Simulation summary

Q: What does r²SCAN+rVV10 give for monoclinic (P21/c) HfO2 with Y on 6.25% of the cation sites and P on 6.25% of the cation sites (stress-free, one quasi-random Hf28Y2P2O64 cell)?
A: The ECN of O is 3.0 and the average bond length of O is 2.049 Å.

Task: estimate the r²SCAN+rVV10 result for Mg-doped polar orthorhombic Hf0.5Zr0.5O2 (Pca2₁) with Mg on 6.25% of cation sites and charge-compensating vacancies on 3.12% of O sites (Hf15Zr15Mg2O62 SQS supercell, one configuration, matched to the polar phase's (001) plane at -2% biaxial strain, own lowest-energy orientation).
Answer: ECN of O 3.4 and average bond length of O 2.124 Å

Task: estimate the r²SCAN+rVV10 result for Ba-doped tetragonal (P42/nmc) Hf0.25Zr0.75O2 with Ba on 3.12% of cation sites and compensating vacancies on 1.56% of O sites (fully relaxed Zr24Hf7BaO63 supercell, one special quasi-random structure) (remark: the tetragonal cell is distorted, and is tetragonal only on average).
Answer: ECN of O 3.3 and average bond length of O 2.150 Å

Task: estimate the r²SCAN+rVV10 result for rock salt ZnO with Na on 25% of the cation sites and Y on 25% of the cation sites (stress-free, one quasi-random Zn24Na12Y12O48 cell).
Answer: ECN of O 5.0 and average bond length of O 2.192 Å

Q: What does r²SCAN+rVV10 give for monoclinic (P21/c) Hf0.5Zr0.5O2 with Y on 6.25% of cation sites and H on 3.12% of anion sites (fully relaxed Hf15Zr15Y2O62H2 supercell, one special quasi-random structure)?
A: The ECN of O is 3.4, the average bond length of O is 2.138 Å, the ECN of H is 2.9 and the average bond length of H is 2.127 Å.

Q: What does r²SCAN+rVV10 give for antipolar Pbca-Hf0.5Zr0.5O2 with 6.25% of the host cations replaced by calcium and 3.12% of the oxygen sites left vacant to compensate (Hf15Zr15Ca2O62 SQS supercell, one configuration, matched to the polar phase's (001) plane at 0% biaxial strain, own lowest-energy orientation)?
A: The ECN of O is 3.4 and the average bond length of O is 2.140 Å.